First-principles data

Formula & Symmetry & System & Theory & Result \\
\hline
Ru$_3$Sc$_2$W & Cmmm & - & DFT (r2SCAN) & theoretical band gap 0.0 eV \\
CrO$_5$Ti$_2$ & P$\bar{1}$ & - & r²SCAN+U+rVV10 & magnetic moment 0.0 μB per atom \\
Ca$_2$GaO$_6$Sb & P2$_1$/c & (11$\bar{2}$) surface & DFT (r2SCAN) & γ$_{surf}$ 1.6 J/m2 \\
Al$_2$IrO$_6$ & P4$_2$/mnm & - & DFT (r2SCAN) & largest atom-resolved magnetic moment 0.35 μB; saturation magnetization 0.00 T; modulus of the electron spin polarization P(E$_F$) 0.00 %; energy by which FM order is favored over the best competing order -14 meV per magnetic atom \\
famatinite-type AsCu$_3$Se$_4$ & - & - & r²SCAN+rVV10 & compression modulus 72 GPa \\
GeHf$_3$O$_8$ & I$\bar{4}$2m & - & r²SCAN+rVV10 & ΔH$_f$ -3.4 eV atom⁻¹ \\
CdHgMg$_2$S$_4$ & P$\bar{4}$m2 & - & hybrid DFT (HSE06) & theoretical smallest direct gap 2.54 eV \\
AgBaSe$_3$Y & Cmcm & - & DD-RSH-CAM with spin-orbit coupling & theoretical band gap 2.3 eV \\